DFT results

Within PET-OMat-S (machine-learned potential), TiGe (P63/mmc) is found to have a volume of 21.8 Å³ per atom.

A slab cut parallel to the (11-20) plane of ordered Ga0.5Al0.5P0.5Sb0.5 (slab thickness of about 8 Å, indexed in the ordered cell, Sb atoms nearest the surface replaced with Bi) was studied in HSE06@PBE, where its CBM depth below vacuum equals 3.47 eV.

Within DFT (PBEsol), the neutral Cd vacancy (V_Cd) in cubic rubidium trifluorocadmate (supercell size: 40 atoms) is found to have a calculated largest spacing between adjacent energy levels near the Fermi level of 3.444 eV and a calculated occupied-unoccupied gap of 0.000 eV.

Substitutional Zn on the In site (Zn_In) (site 1 of 3) in ordered In0.75Ga0.25Se0.5S0.5 (P3m1) ((0001)-oriented, in-plane biaxial strain of -3%, 1 of 12 sites doped) was studied in PBE+D3(BJ), where its lattice parameter along the a axis equals 3.768 Å, its unit-cell edge length c equals 16.26 Å, its mean distance between the dopant and its 4 nearest neighbours equals 2.415 Å and its atomic volume change ΔΩ/Ω0 equals -2.450 %.

Within SCAN, In substituting for Sn in TiSn3S8 (R-3m) (1 in 6) is found to have a calculated largest spacing between adjacent energy levels near the Fermi level of 0.840 eV and a calculated occupied-unoccupied gap of 0.000 eV.

Measurements on NaBi (P4/mmm) find a formation enthalpy of -15.6 kcal/mol (298 K). Within DFT (PBE), NaBi (P4/mmm) is found to have an E_f of -0.32 eV per atom.

A two-dimensional (2D) nanosheet of ordered GaTe0.25Se0.75 (P2/m) (2-layer stack) was studied in SevenNet-0+D3(BJ) (machine-learned potential), where its cleavage energy Ecl equals 0.31 J/m2.

Within r2SCAN meta-GGA, the (010) surface of HfZrTiN3 (Imm2) (thickness t = 4.4 Å) is found to have a specific surface energy of 1.58 J/m2.